Calculated properties

[r2SCAN+rVV10] BrKO3 (space group R3m, rhombohedral): ρ = 3.42 g/cc, energy relative to the most stable decomposition products = 115 meV per atom, cohesive energy per atom = 2.91 eV atom⁻¹ [experiment: density 3.24 g/cm³]
[DFT-LDA] ZnC2 (space group P-3m1): ρ = 4.72 g/cc, total density of states (TDOS) at EF = 0.08 per eV per atom
[r2SCAN+U] P2-CoNaO2: ρ = 5.06 g/cc, energy relative to the most stable decomposition products = 13 meV per atom
[GGA-PBEsol] AgCdPPd4 (space group P4/mmm, tetragonal): ρ = 10.42 g/cc, total density of states (TDOS) at EF = 0.20 per eV per atom
[r²SCAN] Li3Pt2Sb2 (space group R-3m, rhombohedral), nonmagnetic calculation: ρ = 8.43 g/cc, cohesive energy per atom = 3.66 eV atom⁻¹, total density of states (TDOS) at EF = 0.154 per eV per atom
[r2SCAN+rVV10] MnP-type AsV, nonmagnetic calculation: ρ = 6.96 g/cc, cohesive energy per atom = 4.59 eV atom⁻¹, total density of states (TDOS) at EF = 0.407 per eV per atom [experiment: AsV (Pnma): density 6.28 g/cm³]
[r²SCAN] LiMoN2 (space group R3m): ρ = 5.65 g/cc, energy relative to the most stable decomposition products = 41 meV per atom, cohesive energy per atom = 4.82 eV atom⁻¹, total density of states (TDOS) at EF = 0.60 per eV per atom
[r²SCAN] Ag2KS4Ta (space group I-42m, tetragonal): ρ = 4.67 g/cc, energy relative to the most stable decomposition products = 30 meV per atom, cohesive energy per atom = 4.16 eV atom⁻¹
[r²SCAN] Hf2NaS4 (space group P2/m, monoclinic): ρ = 5.43 g/cc, energy relative to the most stable decomposition products = -6 meV per atom, cohesive energy per atom = 5.43 eV atom⁻¹, total density of states (TDOS) at EF = 0.31 per eV per atom
[rev-vdW-DF2] Li(NH3)I (space group Cmc21): ρ = 2.60 g/cc, energy relative to the most stable decomposition products = -57 meV per atom
[r²SCAN] LiBO2 (space group C2): ρ = 2.59 g/cc, energy relative to the most stable decomposition products = 65 meV per atom, cohesive energy per atom = 5.86 eV atom⁻¹ [experiment: LiBO2 (P21/c): density 2.18 g/cm³]
[r2SCAN+rVV10] AsNaS2 (space group P2_1/c, monoclinic): ρ = 2.94 g/cc, energy relative to the most stable decomposition products = 6 meV per atom, cohesive energy per atom = 3.30 eV atom⁻¹ [experiment: density 2.86 g/cm³ (monoclinic, directly measured density)]